Calculated properties

Within r²SCAN+rVV10, the reaction Si-H* + MoOCl4 → Si-(MoOCl4·H)* on H-terminated Si(100)-(2×1), one H per surface dimer atom (A = 1.18 nm² per cell) (remark: this method missed its lab check on barriers; an electron probably moves on adsorption) is found to have an Ea from the adsorbed state of 0.68 eV.
The etch step (*O)3Si(OH) + HF(g) + NH3(g) → (*O)2SiF(OH) + *OH + NH3(g) (HF breaking the Si-O back bond, with NH3 as the proton's relay) on amorphous SiO₂ with an OH coverage of 4.1 nm⁻² (Si site, starting Si-O bonds (Å): 1.60, 1.63, 1.64, 1.64, cell 1.45 nm²) was studied in ωB97M-V//r²SCAN+rVV10 (remark: r2SCAN+rVV10 missed its lab check on barriers; a higher saddle may lie on the way; one patch of a glass that a learned potential made; one site of one small amorphous model; the saddle covers only a later part of the step; the surface is metastable, as it has a lower form), where its intrinsic activation energy (relative to the adsorbed reactant) equals 0.75 eV and its transition-state energy relative to the separated reactants equals -0.88 eV.